Simulation summary

Task: estimate the DFT-PBE result for Ni4Nb3C7 in Cmcm.
Answer: cell parameter a 3.915 angstrom, length of lattice vector b 16.95 angstrom and cell length c 8.081 angstrom

Q: What does DFT (LDA) give for Al2NiRu in P4/mmm (ε_[001] = +3.6%, uniaxial)?
A: The cell parameter a is 2.917 angstrom, the cell length c is 5.826 angstrom, the mass density is 7.158 g cm⁻³, the mean nearest-neighbour (NN) spacing is 2.521 angstrom, the shortest Ni–neighbor distance in the first coordination shell is 2.516 angstrom and the longest center-to-vertex distance in the Ni coordination polyhedron is 2.917 angstrom.

Q: What does DFT-r2SCAN give for SnInAg7Au in Pm?
A: The cell parameter a is 5.101 angstrom, the length of lattice vector b is 3.146 angstrom, the cell length c is 11.87 angstrom, the mass density is 10.41 g cm⁻³, the mean nearest-neighbour (NN) spacing is 2.881 angstrom and the conventional unit-cell parameter β is 96.72 degrees.

Task: estimate the DFT-PBEsol result for La2S2Te in I4/mmm (2 GPa).
Answer: cell parameter a 4.472 angstrom, cell length c 13.85 angstrom, mass density 5.632 g cm⁻³ and mean nearest-neighbour (NN) spacing 2.921 angstrom

Experiment gives unstrained Bi2Te2S (tetradymite, R-3m) a = 4.238, c = 29.589 Å and a density of 7.3 g/cm³ (natural mineral).
Task: estimate the PBE+D3(BJ) result for Bi2Te2S in R-3m (+3.6% (0001) biaxial strain).
Answer: cell parameter a 4.400 angstrom, cell length c 28.15 angstrom, mass density 7.444 g cm⁻³, mean nearest-neighbour (NN) spacing 3.042 angstrom, shortest Te–neighbor distance in the first coordination shell 3.068 angstrom and longest center-to-vertex distance in the Te coordination polyhedron 3.068 angstrom

Task: estimate the DFT-PBE result for AgAuPd2 in C2/m.
Answer: cell parameter a 9.463 angstrom, length of lattice vector b 2.853 angstrom, cell length c 4.963 angstrom, mass density 13.03 g cm⁻³, mean nearest-neighbour (NN) spacing 2.848 angstrom and conventional unit-cell parameter β 99.89 degrees

Task: estimate the DFT (LDA) result for InGa4AlN6 in Cm (+2% uniaxial strain along [100]).
Answer: cell parameter a 12.05 angstrom, length of lattice vector b 3.183 angstrom, cell length c 7.578 angstrom, mass density 5.983 g cm⁻³, mean nearest-neighbour (NN) spacing 1.933 angstrom and shortest In–neighbor distance in the first coordination shell 2.088 angstrom

Task: estimate the DFT-PBE result for Hf2SrBaO6 in P4/mmm (5 GPa).
Answer: cell parameter a 4.138 angstrom, cell length c 8.276 angstrom, mass density 7.943 g cm⁻³, mean nearest-neighbour (NN) spacing 2.231 angstrom, shortest O–neighbor distance in the first coordination shell 2.042 angstrom and longest center-to-vertex distance in the O coordination polyhedron 2.096 angstrom

Q: What does DFT-PBEsol give for CoNi3Ge2Si2 in Pm (+3% biaxial strain in the (001) plane)?
A: The cell parameter a is 5.451 angstrom, the length of lattice vector b is 3.356 angstrom, the cell length c is 5.554 angstrom, the mass density is 7.133 g cm⁻³, the mean nearest-neighbour (NN) spacing is 2.308 angstrom and the shortest Co–neighbor distance in the first coordination shell is 2.245 angstrom.

Q: What does DFT-PBE give for ZrTi3O8 in C222 (+2% uniaxial strain along [001])?
A: The cell parameter a is 5.403 angstrom, the length of lattice vector b is 9.946 angstrom, the cell length c is 5.566 angstrom, the mass density is 4.029 g cm⁻³, the mean nearest-neighbour (NN) spacing is 1.964 angstrom and the shortest O–neighbor distance in the first coordination shell is 1.934 angstrom.

Task: estimate the DFT (LDA) result for Ru2MoZrN2 in P4mm (6 GPa).
Answer: cell parameter a 2.946 angstrom, cell length c 8.311 angstrom, mass density 9.610 g cm⁻³, mean nearest-neighbour (NN) spacing 2.045 angstrom, shortest Zr–neighbor distance in the first coordination shell 2.133 angstrom and longest center-to-vertex distance in the Zr coordination polyhedron 2.133 angstrom

Task: estimate the DFT-PBE result for BaNaAgSnSe4 in C2 (at 2 GPa).
Answer: cell parameter a 10.48 angstrom, length of lattice vector b 8.165 angstrom, cell length c 7.423 angstrom, mass density 5.182 g cm⁻³ and mean nearest-neighbour (NN) spacing 2.705 angstrom